Computed values

Compound, Method, Remark, Result, measured
ErAs/BeTe(110) contact, r²SCAN with HSE06 band edges, this method failed a lab check: a barrier's change between two contacts on one III–V crystal; this method failed a lab check: a barrier's change between two nitrides or other such compounds on Si or Ge; 4f levels left out, electron barrier 0.732 eV; hole barrier 1.68 eV, -
"Fm-3m Pt(100) on a P2_1/c HfO2(111) substrate, fit 2", r²SCAN+rVV10 with HSE06 band edges, this method failed a lab check: a barrier's change between two metals on one substrate, electron barrier 2.57 eV; hole barrier 3.09 eV, "Pt on HfO2: Schottky barrier for electrons 3.3 eV (film, from band gap minus valence band offset, XPS), Schottky barrier for holes 2.8 eV (film, valence band top relative to Pt Fermi level, XPS)"
"P6_3/m Ti3Se4(10-10) on a Fm-3m NaBr(110) substrate, fit 2", r²SCAN+rVV10 with HSE06 band edges, this method failed a lab check: a barrier's change between two metals on one substrate, electron barrier 1.09 eV; hole barrier 4.25 eV, -
Re(0001)/TiO2-ended SrTiO3(001) (cubic perovskite structure) interface, r²SCAN+rVV10 with HSE06 band edges, -, electron barrier 0.288 eV, -
Pm-3m BaNbO3(110) on a R-3 BaSnF6(01-12) substrate, r²SCAN+rVV10 with HSE06 band edges, this method failed a lab check: a barrier's change between two metals on one substrate, electron barrier 0.762 eV; hole barrier 6.99 eV, -
Fm-3m Au(111) on a Pbcm CaNb2O4(010) substrate, r²SCAN+rVV10 with HSE06 band edges, this method failed a lab check: a barrier's change between two metals on one substrate, electron barrier 2.06 eV; hole barrier 0.0319 eV, -
Mo2C on BeTe(001), r²SCAN with HSE06 band edges, this method failed a lab check: a barrier's change between two contacts on one III–V crystal; this method failed a lab check: a barrier's change between two nitrides or other such compounds on Si or Ge, electron barrier 1.89 eV; hole barrier 0.518 eV, -
ErSi on GaP(110), r²SCAN with HSE06 band edges, this method failed a lab check: a barrier's change between two contacts on one III–V crystal; this method failed a lab check: a barrier's change between two nitrides or other such compounds on Si or Ge; 4f levels left out, electron barrier 0.987 eV; hole barrier 1.25 eV, -
Sb on ZnTe(001), r²SCAN with HSE06 band edges, this method failed a lab check: a barrier's change between two contacts on one III–V crystal; this method failed a lab check: a barrier's change between two nitrides or other such compounds on Si or Ge, electron barrier 1.56 eV; hole barrier 0.402 eV, -
VS2/1L MoTe2 junction, r²SCAN+rVV10 with HSE06 band edges, "this method failed a lab check: a barrier's change between two contacts, against spectra", electron barrier 1.31 eV; hole barrier 0.0638 eV, -
"Ccce AuSn4(010) on a P6_3/mmc BN(0001) substrate, fit 2", r²SCAN+rVV10 with HSE06 band edges, this method failed a lab check: a barrier's change between two metals on one substrate, electron barrier 2.68 eV; hole barrier 2.83 eV, -
P6_3/mmc Co(0001) on a P-3m1 MgO2H2(0001) substrate, r²SCAN+rVV10 with HSE06 band edges, this method failed a lab check: a barrier's change between two metals on one substrate, electron barrier 5.20 eV; hole barrier 1.34 eV, -